Calculated properties

hexagonal Bi2CuY6 (space group P-62m, no. 189) by r2SCAN+rVV10 → bulk modulus 60 GPa